r2SCAN gives a Zn atom (bonded to 4 O; 2.40 Å from the defect) at interstitial H (charge -1; as a hydroxyl; nearest metals Zn at 2.4 Å, Zn at 2.4 Å, In at 2.6 Å, Zn at 2.7 Å and In at 2.9 Å) in amorphous InZnO_x (In/Zn = 1/5) (remark: not checked against measurements; a learned potential made the glass; it may ionize in a larger cell; metals trap two of the electrons, and in HSE06 such forms are almost never as stable as charge +1; without the cell's charged background, about 0.2 eV higher per unit of positive charge; with the core hole its sign may differ) a Zn 1s binding energy shift in the initial-state approximation, relative to the Zn mean in the pristine film of 0.12 eV and an initial-state chemical shift of the Zn 1s XPS binding energy from the same atom's defect-free value of 0.25 eV.

r2SCAN predicts that a Zn atom (bonded to 4 O; 3.07 Å from the defect) at interstitial H (charge -1; as H on metal; nearest metals Zn at 1.6 Å, Zn at 1.7 Å, Zn at 2.4 Å, Zn at 2.4 Å and Zn at 3.0 Å) in amorphous Ga-Zn oxide (Ga:Zn = 1:5) (remark: not checked against measurements; a learned potential made the glass; usually not the lowest form at this charge; without the cell's charged background, about 0.2 eV higher per unit of positive charge; with the core hole its sign may differ) has a Zn 1s binding energy shift in the initial-state approximation, relative to the Zn mean in the pristine film of -0.02 eV and an initial-state chemical shift of the Zn 1s XPS binding energy from the same atom's defect-free value of 0.29 eV.

r2SCAN predicts that a Zn atom (neighbours O at 1.95, 1.97 and 2.04 Å; H at 1.71 Å; nearest metal Zn at 2.89 Å; 1.71 Å from the defect) at an O vacancy holding one H (charge -1; as H on metal; the missing O was bonded to 2 In and 2 Zn; nearest metals Zn at 1.9 Å, In at 2.1 Å, In at 2.3 Å, Zn at 2.7 Å and Zn at 3.2 Å) in amorphous In-Zn oxide (In:Zn = 1:2) (remark: not checked against measurements; a learned potential made the glass; it may ionize in a larger cell; metals trap two of the electrons, and in HSE06 such forms are almost never as stable as charge +1; without the cell's charged background, about 0.2 eV higher per unit of positive charge; with the core hole its sign may differ) has a Zn 1s binding energy shift in the initial-state approximation, relative to the Zn mean in the pristine film of 0.72 eV and an initial-state chemical shift of the Zn 1s XPS binding energy from the same atom's defect-free value of 0.66 eV.

r2SCAN predicts that a Zn atom (bonded to 4 O; 3.93 Å from the defect) at an O vacancy holding one H (charge +1; as H on metal; the missing O was bonded to 1 Ga and 2 Zn; nearest metals Ga at 1.7 Å, Zn at 1.9 Å, Zn at 3.3 Å, Zn at 3.3 Å and Ga at 3.3 Å) in amorphous Ga-Zn oxide (Ga:Zn = 1:2) (remark: not checked against measurements; a learned potential made the glass; without the cell's charged background, about 0.2 eV higher per unit of positive charge; with the core hole its sign may differ) has a Zn 1s binding energy shift in the initial-state approximation, relative to the Zn mean in the pristine film of 0.28 eV and an initial-state chemical shift of the Zn 1s XPS binding energy from the same atom's defect-free value of 0.61 eV.

r2SCAN predicts that a Zn atom (bonded to 4 O; 3.79 Å from the defect) at an O vacancy holding two H (charge 0; as two H on metals; the missing O was bonded to 4 Zn; nearest metals Zn at 1.8 Å, Zn at 2.1 Å, Zn at 2.4 Å, Zn at 2.8 Å and Ga at 3.4 Å) in amorphous oxide with a metal composition of In:Ga:Zn = 1:3:6 (remark: not checked against measurements; a learned potential made the glass; with the core hole its sign may differ) has a Zn 1s binding energy shift in the initial-state approximation, relative to the Zn mean in the pristine film of 0.06 eV and an initial-state chemical shift of the Zn 1s XPS binding energy from the same atom's defect-free value of 0.12 eV.

r2SCAN predicts that a Zn atom (bonded to 4 O; 3.56 Å from the defect) at an O vacancy holding two H (charge +2; as one H on metal and a hydroxyl; the missing O was bonded to 1 In and 3 Zn; nearest metals In at 1.9 Å, Zn at 2.2 Å, Zn at 2.2 Å, Zn at 2.3 Å and In at 3.3 Å) in amorphous In-Zn oxide (In:Zn = 1:3) (remark: not checked against measurements; a learned potential made the glass; without the cell's charged background, about 0.2 eV higher per unit of positive charge; with the core hole its sign may differ) has a Zn 1s binding energy shift in the initial-state approximation, relative to the Zn mean in the pristine film of 0.23 eV and an initial-state chemical shift of the Zn 1s XPS binding energy from the same atom's defect-free value of 0.09 eV.

r2SCAN predicts that a Zn atom (bonded to 3 O; to 4 O without the defect; 2.72 Å from the defect) at an O vacancy (charge +2; the missing O was bonded to 2 In and 2 Zn; nearest metals In at 2.3 Å, In at 2.6 Å, Zn at 2.7 Å, Zn at 3.0 Å and Zn at 3.1 Å) in amorphous oxide with a metal composition of In:Ga:Zn = 2:1:3 (remark: not checked against measurements; a learned potential made the glass; without the cell's charged background, about 0.2 eV higher per unit of positive charge; with the core hole its sign may differ) has a Zn 1s binding energy shift in the initial-state approximation, relative to the Zn mean in the pristine film of 0.95 eV and an initial-state chemical shift of the Zn 1s XPS binding energy from the same atom's defect-free value of 0.63 eV.

r2SCAN predicts that a Zn atom (neighbours O at 1.87, 1.95, 1.97 and 2.45 Å; nearest metal Zn at 2.74 Å; 2.5 Å from the defect) at an O vacancy (charge +2; the missing O was bonded to 4 Zn; nearest metals Zn at 2.3 Å, Zn at 2.5 Å, Zn at 2.7 Å, Zn at 2.7 Å and Ga at 3.3 Å) in amorphous Ga-Zn oxide (Ga:Zn = 1:1) (remark: not checked against measurements; a learned potential made the glass; without the cell's charged background, about 0.2 eV higher per unit of positive charge; with the core hole its sign may differ) has a Zn 1s binding energy shift in the initial-state approximation, relative to the Zn mean in the pristine film of 0.90 eV and an initial-state chemical shift of the Zn 1s XPS binding energy from the same atom's defect-free value of 0.78 eV.

r2SCAN gives a Zn atom (bonded to 4 O; 3.58 Å from the defect) at an O vacancy holding one H (charge +1; as H on metal; the missing O was bonded to 1 In and 2 Zn; nearest metals Zn at 1.9 Å, In at 1.9 Å, Zn at 2.4 Å, In at 3.4 Å and In at 3.5 Å) in amorphous In-Zn oxide (In:Zn = 2:1) (remark: not checked against measurements; a learned potential made the glass; without the cell's charged background, about 0.2 eV higher per unit of positive charge; with the core hole its sign may differ) a Zn 1s binding energy shift in the initial-state approximation, relative to the Zn mean in the pristine film of -0.22 eV and an initial-state chemical shift of the Zn 1s XPS binding energy from the same atom's defect-free value of 0.04 eV.